| formula | space group | system | functional | remark | result | experimental value |
|---|---|---|---|---|---|---|
| AlInO3 | No. 167 | - | GGA-PBE | - | formation energy per atom -2.17 eV per atom | - |
| TaNbCN | R3m | (11-20) surface, 7.8 Å film | GGA-PBEsol | - | workfunction 3.96 eV | - |
| Ti2EuSrO6 | No. 225 | - | SCAN | - | electronic density of states near the Fermi level (within about 0.4 eV) 0.543 states/eV per atom; near-EF spin polarization 68.96 %; maximum spin magnetic moment on a single atom 6.521 Bohr magnetons | - |
| Ag2Na | No. 227 | sodium-site tungsten (W_Na), substituted fraction x = 1/8 | GGA-PBE | - | unit-cell edge length a 7.939 Å; mean distance between the dopant and its 16 nearest neighbours 3.247 Å; per-atom volume change ΔV/V0 -2.939 % | - |
| Remeika phase Sn13Co4La3 | - | neutral antisite tin on the cobalt sublattice (Sn_Co), 40-atom supercell, elemental reference states | PET-OMat-S (machine-learned potential) | - | defect formation enthalpy ΔHf 2.30 eV | - |
| NiFeB2 | No. 38 | (0 1 0) surface, 8.7 Å thick | CHGNet 0.3.0 (machine-learned potential) | - | surface energy γ 1.54 J/m^2 | - |
| Cu | Fm-3m | - | r²SCAN | - | electronic density of states near the Fermi level (within about 0.4 eV) 0.299 states/eV per atom | - |
| low cristobalite (SiO2) | - | (0 0 1) surface, 10.6 Å thick | PW91 | doubtful: it includes the strain energy of another functional's geometry | surface energy γ 1.88 J/m^2 | SiO2 (amorphous): mean surface energy 0.26 J/m² (296 K, total surface energy (enthalpy), heat of solution) |